Computed values

We ran MACE-MPA-0 (machine-learned potential) on a neutral Sc vacancy (site 1 of 2) in Sc4AlN5 [C2/m] (30-atom cell, from the pure elements) and found that its formation energy is 7.67 eV.
We ran WC on a neutral P vacancy in In4PAs2Sb [R3m] (32-atom cell, from the pure elements) and found that its formation energy is 2.02 eV.
When neutral V_Mg in magnesium cadmium zinc oxide MgCdZnO3 [P-3m1] (48-atom cell, from the pure elements) is calculated with SevenNet-l3i5 (machine-learned potential), the formation energy is 6.75 eV.
We ran PET-OMAD-S (machine-learned potential) on a neutral Pd vacancy in PdSe2 [Pa-3] (24-atom cell, Pd-rich) and found that its formation energy is 0.88 eV.
We ran SevenNet-0 (machine-learned potential) on neutral V_O (site 2 of 4) in GeSi3O8 [P2/m] (48-atom cell, from the pure elements) and found that its formation energy is 4.41 eV.
When neutral Ti_Zr (site 2 of 2) in hafnium zirconium titanium nitride HfZr2Ti2N5 [Cm] (30-atom cell, from the pure elements) is calculated with GGA-PBEsol, the formation energy is 0.14 eV.
We ran MACE-MPA-0+D3(BJ) (machine-learned potential) on neutral V_Al in CuAu-ordered AlGaAs2 [P-4m2] (32-atom cell, from the pure elements) and found that its formation energy is 2.99 eV.
When neutral V_N in hafnium nitride HfN [P6_3/mmc] (36-atom cell, Hf-rich) is calculated with SevenNet-0 (machine-learned potential), the formation energy is -0.21 eV.
When a neutral Ba-on-La antisite in BaLaAl2Si2 [P6/mmm] (36-atom cell, from the pure elements) is calculated with PW91 (remark: doubtful: it includes the strain energy of another functional's geometry), the formation energy is 1.01 eV.
When neutral Se_W (next to 6 Se) in W2SSe3 [P3m1] (24-atom cell, from the pure elements) is calculated with GGA-PBE (remark: doubtful: it includes the strain energy of another functional's geometry), the formation energy is 5.38 eV.
When neutral Se_S (next to 3 In) in InGaSSe [P3m1] (32-atom cell, from the pure elements) is calculated with PET-OMat-S+D3(BJ) (machine-learned potential), the formation energy is 0.31 eV.
We ran GGA-PBEsol on neutral V_Ta (site 1 of 2) in hafnium titanium tantalum silicide HfTiTa2Si8 [Pm] (24-atom cell, from the pure elements) (remark: doubtful: it includes the strain energy of another functional's geometry) and found that its formation energy is 1.37 eV.
When neutral Bi_Mn in K-Mn-Bi compound KMnBi [P4/nmm] (24-atom cell, from the pure elements) is calculated with r²SCAN, the formation energy is 1.60 eV.
When neutral V_Ge (site 3 of 5) in SiGe5N8 [Cc] (28-atom cell, from the pure elements) is calculated with r²SCAN (remark: doubtful: it includes the strain energy of another functional's geometry), the formation energy is 9.05 eV.
We ran rev-vdW-DF2 on a neutral Mo-on-Se antisite (next to 3 Mo) in WMoSe2Te2 [P3m1] (24-atom cell, from the pure elements) and found that its formation energy is 4.88 eV.
We ran PBE+D3 on neutral V_Ge in Ge3Si3N8 [R3] (28-atom cell, from the pure elements) (remark: doubtful: it includes the strain energy of another functional's geometry) and found that its formation energy is 7.30 eV.
We ran GGA-PBE on neutral H_i in potassium palladium carbide K2PdC2 [P-3m1] (30-atom cell, from the pure elements) and found that its formation energy is 0.80 eV.
When a neutral F vacancy in CaFCl [P63/mmc] (24-atom cell, from the pure elements) is calculated with PBE+D3 (remark: doubtful: a missing or small moment may come from starting with too little spin, or none), the formation energy is 6.98 eV.
When neutral V_N (site 3 of 3) in scandium indium nitride Sc7InN8 [C2/m] (32-atom cell, from the pure elements) is calculated with PET-OMat-S+D3(BJ) (machine-learned potential), the formation energy is 3.12 eV.
When neutral Hf_Nb in niobium hafnium telluride NbHfTe4 [P-6m2] (24-atom cell, from the pure elements) is calculated with rev-vdW-DF2, the formation energy is -0.65 eV.
We ran r²SCAN on neutral V_Si (site 8 of 9) in Si3C [P3m1] (36-atom cell, C-rich) (remark: doubtful: it includes the strain energy of another functional's geometry) and found that its formation energy is 0.28 eV.
When neutral S_Sn in lead tin sulfide Pb3SnS4 [P4/mmm] (32-atom cell, from the pure elements) is calculated with GGA-PBE, the formation energy is 2.96 eV.
When a neutral Ni-on-Zr antisite in ZrNi4Zn [F-43m] (24-atom cell, from the pure elements) is calculated with MACE-MPA-0 (machine-learned potential), the formation energy is 3.09 eV.
We ran r2SCAN+rVV10 on neutral V_Te (site 6 of 6) in SnGe2Sb2Te6 [Cm] (33-atom cell, from the pure elements) (remark: doubtful: it includes the strain energy of another functional's geometry) and found that its formation energy is 2.04 eV.
When neutral V_Zr in Hf2ZrCN2 [P3m1] (24-atom cell, from the pure elements) is calculated with BLYP (remark: doubtful: it includes the strain energy of another functional's geometry), the formation energy is 3.16 eV.
When neutral V_Te (next to 3 Sc) in a sheet of BiSc3Se2Te3S (20-atom cell, from the pure elements) is calculated with revTPSS (remark: doubtful: it includes the strain energy of another functional's geometry), the formation energy is 2.85 eV.
When neutral Bi_Na in sodium bismuth hydride NaBiH6 [R-3] (under -1.5% of biaxial strain in the (0001) plane, 32-atom cell, from the pure elements) is calculated with r²SCAN (remark: doubtful: it includes the strain energy of another functional's geometry), the formation energy is 1.03 eV.
We ran GGA-PBE on neutral Co_Rh in Rh-Co compound RhCo [R-3m] (32-atom cell, Rh-rich) and found that its formation energy is -0.16 eV.
We ran r²SCAN on neutral V_F in sodium gold fluoride NaAuF4 [I4/mcm] (24-atom cell, from the pure elements) and found that its formation energy is 3.17 eV.
When neutral v_O (next to 1 Mn and 3 V) in lithium manganese vanadium oxide Li2MnV3O8 [R3] (28-atom cell, from the pure elements) is calculated with r²SCAN (remark: doubtful: it includes the strain energy of another functional's geometry), the formation energy is 5.29 eV.
We ran GGA-PBEsol on neutral V_C in Hf2Zr2CN3 [R-3m] (32-atom cell, from the pure elements) (remark: doubtful) and found that its formation energy is 2.09 eV.
When neutral V_Si (site 5 of 5) in CSi9 [I-4m2] (50-atom cell, C-rich) is calculated with GGA-PBE, the formation energy is 2.18 eV.